Simulation summary

Mo4Ta3Ti (P4/mmm, no. 123), substitutional Nb impurity at the Ta site (Nb_Ta) (site 2 of 3), 1 in 12 | PET-OMat-S (machine-learned potential) | substitution energy 0.16 eV
GaRhZr4(100) (I422, no. 97), 9.9 Å film | GGA-PBEsol | density of states within about 0.2 eV of the Fermi level 1.059 states/eV per atom
Si5Ge7N16 (P1), neutral N vacancy (site 14 of 16), 28-atom cell, from the pure elements | GGA-PBEsol | defect formation energy 3.63 eV
LaScAl2 (Fm-3m) | HSE12s | density of states within about 0.4 eV of the Fermi level 0.369 states/eV per atom
Hf3MoRu2 (P4/mmm) | r²SCAN+SOC | density of states within about 0.2 eV of the Fermi level 0.640 states/eV per atom
Hf4AlC2Se (P-6m2), neutral Se vacancy, 32-atom cell | SCAN | density of states within about 0.4 eV of the Fermi level 0.272 states/eV per atom
AlInRh4Sc2 (P4/mmm, no. 123) | r²SCAN | lattice constant a 4.436 Å | lattice constant c 6.325 Å | density 8.583 g/cm³ | mean distance to the nearest neighbour 2.704 Å | mean distance from In to its 8 nearest neighbours 2.765 Å
AgPd2Y4 (R-3m, no. 166), substitutional Co impurity at the Pd site (Co_Pd), 1 in 8 | GGA-PBEsol | substitution energy 1.33 eV